| Compound | Symmetry | System | Theory | p-type Seebeck coefficient S (10¹⁹ cm⁻³, 900 K, AMSET) [μV K⁻¹] | Peak thermoelectric power factor (PF) for holes calculated with AMSET at 900 K [μW/(cm K²)] | (S²σ)_max for hole doping along the highest-PF axis (AMSET, T = 900 K) [μW/(cm K²)] | p-type power factor anisotropy at 900 K (AMSET, best-axis peak over worst-axis value at the same doping) | Peak p-type ZT at 900 K with an assumed lattice thermal conductivity |
|---|---|---|---|---|---|---|---|---|
| Cu2ZnSiSe3S | P1 | temperature: 900, bands: hse06, carriers: holes, doping: 19 | AMSET without the carriers' screening of phonons (r2SCAN's bands fitted to HSE06's, with spin-orbit coupling) | 520 | 23.2 | 25.5 | 1.2 | 1.11 |